Computed values

According to PET-OMat-S (machine-learned potential), cubic BiTlF₆ (space group #225) (uniaxial ε_[001] = +2.4%, ε⊥ = 0) has an energy relative to the unstrained cell of 6.085 meV/atom and a uniaxial stress, positive in tension of 3.510 GPa.
At the MACE-MPA-0 (machine-learned potential) level, CsNa2SbSe4 (space group I-42m) (-0.8% uniaxial strain along [100]) shows an energy relative to the unstrained cell of 0.167 meV/atom and a uniaxial stress, positive in tension of -0.188 GPa.
At the r²SCAN level, tetragonal ordered Ba₀.₇₅Sr₀.₂₅Mg (space group #123) (uniaxial ε_[001] = +3%, ε⊥ = 0) (remark: doubtful) shows an energy relative to the unstrained cell of 2.549 meV/atom.
At the r²SCAN level, RhSnTe (space group P21/c) (+3% biaxial strain in the (010) plane, other dimensions held) shows an energy relative to the unstrained cell of 26.98 meV/atom and a mean in-plane stress, positive in tension of 6.016 GPa.
According to SG4, Cd2Sn2AsSb3 (space group C2) (-2.25% biaxial strain in the (100) plane) has an energy relative to the unstrained cell of 5.699 meV/atom and a mean in-plane stress, positive in tension of -1.245 GPa.
At the MACE-MPA-0 (machine-learned potential) level, tetragonal SnO₂ (space group #87) (shear strain of +2.25% between the [100] and [001] directions) shows an energy relative to the unstrained cell of 1.237 meV/atom and a shear stress of 1.129 GPa.
According to rev-vdW-DF2, trigonal ordered WSe₁.₂₅Te₀.₇₅ (space group #156) (+1% (0001) biaxial strain) has an energy relative to the unstrained cell of 2.225 meV/atom and a mean in-plane stress, positive in tension of 1.790 GPa.
At the MACE-MPA-0 (machine-learned potential) level, CrS (space group P63/mmc) (+2.4% biaxial strain in the (0001) plane) shows an energy relative to the unstrained cell of 7.334 meV/atom and a mean in-plane stress, positive in tension of 2.825 GPa.
According to GGA-PBEsol, tetragonal NpNi₂Si₂ (space group #139) (+2.25% (110) biaxial strain) (remark: doubtful) has an energy relative to the unstrained cell of 10.86 meV/atom and a mean in-plane stress, positive in tension of 5.197 GPa.
According to PET-OMAD-S (machine-learned potential), orthorhombic ordered Sr₀.₅Ca₀.₅MgZnGe₂ (space group #21) (-1% strain applied along the [001] axis) has an energy relative to the unstrained cell of 0.379 meV/atom and a uniaxial stress, positive in tension of -0.619 GPa.
At the SevenNet-l3i5 (machine-learned potential) level, UAu2 (space group Cmmm) (+2% biaxial strain in the (001) plane) shows an energy relative to the unstrained cell of 11.18 meV/atom and a mean in-plane stress, positive in tension of 4.042 GPa.
At the CHGNet 0.3.0 (machine-learned potential) level, monoclinic Ru₄CoIr₇ (space group #5) (-1.2% strain applied along the [010] axis) shows an energy relative to the unstrained cell of 1.536 meV/atom and a uniaxial stress, positive in tension of -3.070 GPa.
At the PET-OMat-S (machine-learned potential) level, rhombohedral KReBr₆ (space group #148) (-2% (0001) biaxial strain) shows an energy relative to the unstrained cell of 1.306 meV/atom and a mean in-plane stress, positive in tension of -0.305 GPa.
At the GGA-PBEsol level, orthorhombic Fe₃Al₂ (space group #43) (-2.4% (010) biaxial strain) (remark: doubtful) shows an energy relative to the unstrained cell of 13.82 meV/atom.
At the r2SCAN+D3(BJ) level, cubic C₄H₆AuF₆N₂P (space group #205) (+1% strain applied along the [110] axis) (remark: doubtful: the cell may not be fully relaxed) shows an energy relative to the unstrained cell of -0.043 meV/atom.
At the GGA-PBEsol level, orthorhombic HfSnO₄ (space group #31) (+1% strain applied along the [001] axis) shows an energy relative to the unstrained cell of 0.451 meV/atom and a uniaxial stress, positive in tension of 1.218 GPa.
According to GGA-PBEsol, trigonal ordered Sn₀.₃₇₅Ge₀.₃₁₂₅Si₀.₃₁₂₅ (space group #156) (-1% (0001) biaxial strain) has an energy relative to the unstrained cell of 2.600 meV/atom and a mean in-plane stress, positive in tension of -1.496 GPa.
At the GGA-PBEsol level, orthorhombic In₃B₂As₅ (space group #44) (+3% equibiaxial strain in (100), other strain components zero) shows an energy relative to the unstrained cell of 21.94 meV/atom and a mean in-plane stress, positive in tension of 5.159 GPa.
At the LDA level, rhombohedral graphite (C) (space group #166) (+1.2% strain applied along the [1-100] axis) shows an energy relative to the unstrained cell of 3.968 meV/atom and a uniaxial stress, positive in tension of 12.37 GPa.
According to r2SCAN-L, Ru2Al3 (space group I4/mmm) (+1.5% uniaxial strain along [100]) has an energy relative to the unstrained cell of 2.676 meV/atom and a uniaxial stress, positive in tension of 3.856 GPa.
At the MACE-MPA-0 (machine-learned potential) level, monoclinic ordered HfZr₀.₂₅Ti₀.₇₅O (space group #8) (+1.6% (010) biaxial strain) shows an energy relative to the unstrained cell of 6.573 meV/atom and a mean in-plane stress, positive in tension of 4.441 GPa.
At the MACE-MPA-0 (machine-learned potential) level, orthorhombic Sc₃HfN₄ (space group #65) (-3% strain applied along the [001] axis) shows an energy relative to the unstrained cell of 14.67 meV/atom and a uniaxial stress, positive in tension of -14.02 GPa.
At the MACE-MPA-0 (machine-learned potential) level, rock-salt CeN (-1% (111) biaxial strain) shows an energy relative to the unstrained cell of 2.745 meV/atom and a mean in-plane stress, positive in tension of -2.752 GPa.
According to r²SCAN, sinoite (Si₂N₂O) (shear strain of +1.2% between the [100] and [001] directions) has an energy relative to the unstrained cell of 0.369 meV/atom and a shear stress of 0.766 GPa.